{"compound": "Cd2RuF8", "space_group": "C2/m", "method": "DFT (r2SCAN)", "mean atoms-in-molecules (AIM) charge on Cd [e]": 1.55, "mean atoms-in-molecules (AIM) charge on Ru [e]": 2.24, "mean atoms-in-molecules (AIM) charge on F [e]": -0.67}
{"compound": "Ba3In2Te6", "space_group": "C2/c", "method": "r2SCAN+rVV10", "me*[010] [m0]": 0.44, "electron effective mass at 15° from [101] [m0]": 0.70, "electron effective mass at 14° from [10−1] [m0]": 3.7}
{"compound": "monoclinic MnGaF5 (manganese gallium fluoride)", "space_group": "C2/c", "method": "r2SCAN+U shifted to the HSE06 gap", "long-wavelength limit of the optical refractive index n∞": 1.46, "clamped-ion dielectric permittivity ε(∞)": 2.14, "refractive index n (λ = 589 nm)": 1.47, "static electronic birefringence": 0.013, "Δn(589 nm)": 0.015, "νd": 78}
{"compound": "monoclinic Sr3PdIrO6 (strontium palladium iridium oxide)", "space_group": "C2/c", "method": "DFT (r2SCAN)", "magnetization M [Bohr magnetons per atom]": 0.00}
{"compound": "monoclinic BiSn4Te2Se", "space_group": "P2/m", "method": "r2SCAN+rVV10", "Bi-6s N(EF) per eV per Bi atom": 0.020, "Bi-6p N(EF) per eV per Bi atom": 0.67, "Sn-5s N(EF) per eV per Sn atom": 0.16, "Sn-5p N(EF) per eV per Sn atom": 0.21, "Te-5s N(EF) per eV per Te atom": 0.025, "Te-5p N(EF) per eV per Te atom": 0.35}
{"compound": "Ti5Rh3", "space_group": "Im-3m", "method": "DFT (r2SCAN)", "R(450 nm) [%]": 44, "R(550 nm) [%]": 61, "R(633 nm) [%]": 69, "R(650 nm) [%]": 69}
{"compound": "tetragonal Sc-Rh-Sn compound ScRh2Sn", "space_group": "P4/mmm", "method": "DFT (r2SCAN)", "DOS(EF) (with SOC) [per eV per atom]": 0.43}
{"compound": "hexagonal BaGa(BO3)F2", "space_group": "P6_3/m", "method": "DFT (r2SCAN)", "B 2p orbital occupancy per atom": 1.0, "occupied B 2p band center relative to the valence band maximum [eV]": -3.65, "O 2p orbital occupancy per atom": 5.0, "occupied O 2p band center relative to the valence band maximum [eV]": -2.08, "F 2p orbital occupancy per atom": 5.7, "occupied F 2p band center relative to the valence band maximum [eV]": -2.34}